When the aqueous cleavage of the Ti-N bond of Ti(OH)3-NHTi(OH)3 (a cluster model of the oxidised surface of a nitride of Ti) by two HF (3 further explicit waters, etchant at 1 mol/L, its parts already together, a path on which the metal first binds the new group) is calculated with ωB97M-V/SMD//B3LYP-D4 (remark: this method missed its lab check; the change with temperature is unreliable; rough, as its top isn't a saddle; the metal has fewer neighbors than in many solids, so may react far more easily than its film; the metal may hold too few waters; ωB97M-V's barriers on metals are below measured ones; forms with a further bridge, which can be much lower, were left out), the Gibbs energy barrier at 80 °C (largest rise from the reactants or any minimum reached first) is 41.6 kJ/mol and the log10 of the Eyring rate per bond in s⁻¹ (80 °C, 1 mol/L of preassociated etchant) is 6.7.